r2SCAN+rVV10 predicts that a gain peak (mostly the Si-H stretch of SiH bonded to three Si; the higher in wavenumber of 2 such) in the infrared difference spectrum (after less before, reacting groups only, field normal to the surface, 20 cm-1 line width) of the step N-H* + MoO2Cl2 → N-MoO2Cl* + HCl on (NH2 + H)/Si(100)-(2×1) with one pair on every dimer and all pairs oriented alike along the row (simulation cell of 1.2 nm²) (remark: not checked against measurements; this method's intensities are noisy on Si and Ge, and weak ones by twofold or more; the product may have lower forms) has an IR intensity increase ΔI per cell, as one line of the same peak height of 7.0 km/mol.

r2SCAN+rVV10 predicts that a gain peak (mostly the antisymmetric C-H stretch of CH3 bonded to N; the lower in wavenumber of 2 such) in the infrared difference spectrum (after less before, reacting groups only, field normal to the surface, 20 cm-1 line width) of the step O-H* + SiMe2(NMe2)2 → O-SiMe(NMe2)2* + CH4 on Q³ α-cristobalite SiO2(101) surface (4.9 SiOH nm⁻²) (simulation cell of 1.6 nm²) (remark: not checked against measurements; the product may have lower forms) has an IR intensity increase ΔI per cell, as one line of the same peak height of 21 km/mol.